The (10-11) surface plane of CaMg2P2O8 (No. 147) (film thickness 11.5 Å) was studied in BEEF-vdW, where its ionization energy equals 6.91 eV. The (0001) surface plane of yttrium trifluoride (No. 165) (film thickness 3.5 Å) was studied in r2SCAN meta-GGA, where its ionization energy equals 8.96 eV. The (100) surface plane of Cs2VOF5 (No. 107) (film thickness 9.3 Å) was studied in optPBE-vdW, where its ionization energy equals 7.71 eV. The (11-20) surface plane of ScInSe2 (No. 166) (film thickness 5.8 Å) was studied in TASK, where its ionization energy equals 4.28 eV. A sheet of BaBi2O4 (No. 12) (number of layers: 1) was studied in r2SCAN+D3(BJ), where its ionization energy equals 4.99 eV. The (001) surface of TlPO3 (P21/c) (6.0 Å film) was studied in r2SCAN meta-GGA, where its ionization energy equals 7.07 eV. Within DFT (PBEsol), the (001) surface of Sc2Se3 (Fddd) (5.7 Å film) is found to have an ionization energy of 5.08 eV. The (11-20) surface plane of CsLaSTe (No. 160) (film thickness 8.9 Å) was studied in DFT (PBEsol), where its ionization energy equals 4.11 eV. Within r2SCAN meta-GGA, the (010) surface of LiC2HO2 (P-1) (9.4 Å film) is found to have an ionization energy of 6.59 eV. Within r2SCAN+D3(BJ), a sheet of Bi5SbSe2Te7 (No. 8) (number of layers: 1) is found to have an ionization energy of 5.43 eV. The (100) surface plane of Cd3Hg2S4Se (No. 119) (film thickness 4.2 Å) was studied in HSE06 hybrid DFT, where its ionization energy equals 6.02 eV. The (010) surface plane of ScBi3O6 (No. 14) (film thickness 6.2 Å) was studied in HSE12s, where its ionization energy equals 6.23 eV. Within mBEEF, the (010) surface plane of BaAg2Te2 (No. 62) (film thickness 6.9 Å) is found to have an ionization energy of 4.29 eV. Within DFT-LDA, a sheet of MgAl2Se4 is found to have an ionization energy of 5.14 eV. Within r2SCAN+rVV10, a sheet of WMoS3Te (No. 6) (number of layers: 1) (remark: doubtful) is found to have an ionization energy of 5.14 eV. Within HISS, the (010) surface plane of LiFeAl2O6 (No. 12) (film thickness 12.6 Å) (remark: not the ground state) is found to have an ionization energy of 7.92 eV. The (100) surface plane of Ba2CdSb2 (No. 36) (film thickness 7.3 Å) was studied in DFT-LDA, where its ionization energy equals 3.71 eV. A sheet of YHBrI (No. 164) (number of layers: 1) was studied in rVV10 (remark: doubtful), where its ionization energy equals 6.15 eV. Within r2SCAN+rVV10, the (001) surface of Li2Cu2TiS4 (I-42m) (22.5 Å film) is found to have an ionization energy of 3.86 eV. A sheet of WMoS3Se (No. 8) (number of layers: 3) was studied in EV93 (remark: doubtful), where its ionization energy equals 5.32 eV. Within HSE06 hybrid DFT, the (110) surface plane of cesium hexachlororuthenate (No. 225) (film thickness 10.7 Å) is found to have an ionization energy of 6.93 eV. Within r2SCAN+rVV10, the (100) surface of La2OSe2 (Cmc21) (6.2 Å film) is found to have an ionization energy of 4.57 eV. The (100) surface plane of KAuTe2 (No. 127) (film thickness 4.0 Å) was studied in SCAN+rVV10, where its ionization energy equals 5.14 eV. Within HSE06@PBE, the (010) surface plane of Na3BiO4 (No. 13) (film thickness 13.4 Å) is found to have an ionization energy of 6.10 eV.